Computed values

Cr_As in monoclinic As2Se3 (arsenic triselenide) in C2/m (Wyckoff position 4i, 6-fold coordinated by Se, average bond length 2.68 Å) was studied in DD-RSH-CAM (remark: a charge may not be stable; this method missed its lab check), where its highest stable charge equals 0.00 e and its lowest stable charge equals -1 e.